| Compound | Symmetry | Functional | Result | observed |
|---|---|---|---|---|
| Cr2HgSe3S | Imm2 | r²SCAN | density 6.23 g/cm³; energy above competing phases 9 meV/atom; cohesive energy 3.30 eV/atom | - |
| CuAu-type In0.5Ga0.5P | - | GW (G0W0 from HSE06) | calculated band gap 2.0 eV | In0.5Ga0.5P (phase not stated): band gap = 1.83 eV (p-type) |
| (010) HfY3N4 surface | Cmmm | r²SCAN | surface energy 1.3 J/m² | - |
| wurtzite MgSe | - | r²SCAN | net magnetic moment 0.0 μB per atom | - |